First-principles data

PBEsol+U predicts that the (001) face of orthorhombic WTiIr₂O₈ (Immm, no. 71) (9.8-Å-thick slab) has a density of states within about 0.2 eV of the Fermi level of 0.319 states/eV per atom.

GGA-PBE predicts that the neutral N vacancy (VN) in B1 indium nitride (In-rich limit, 32-atom supercell) has a formation energy of 1.55 eV.

GGA-PBE predicts that orthorhombic titanium orthosilicate (Cmmm, no. 65) (remark: doubtful) has a lowest optical phonon at the zone centre (negative if imaginary) of 25.82 cm⁻¹, a mean electronic relative permittivity of 5.748 and a long-wavelength refractive index (mean over directions) of 2.398.

rev-vdW-DF2 predicts that a nanosheet of rhombohedral ordered In₀.₅Ga₀.₅S (R3m, no. 160) (layer count 2) has a calculated band gap of 1.28 eV.